Calculated properties

cadmium diphosphide (CdP₂) (I4₁22, #98) | HISS | band gap calculated with HISS: 1.73 eV | computed difference between the lowest direct and fundamental band gaps (E_dir − E_g) in HISS: 0.76 eV; vs measured: CdP2 (phase not stated): band gap = 2.02 eV
Sr₃Ga₄Al₃Ge₁₆ (P-43n, #218) | r2SCAN | ΔE_f: -0.2 eV per atom
ZnBeS2 (P-4m2) | r²SCAN+rVV10 | ρ: 3.43 g/cm³ | energy above the lowest-energy combination of other phases: 31 meV/atom | E_coh per atom: 4.01 eV per atom
NbTc2Ge (Fm-3m), (110) surface | r2SCAN | work function: 4.3 eV